Computed values

| Formula | Case | Functional | Remark | Bare-surface work function Φ$_{0}$ [eV] |
|---|---|---|---|---|
| pristine (100) facet of Cu | ordered monolayer of the thiol C18H38S (R-SH → RS* + ½ H2, R = octadecyl), 5.26 molecules per nm², 2 per cell | r2SCAN+rVV10 on rev-vdW-DF2 geometries | not checked against measurements | 4.66 |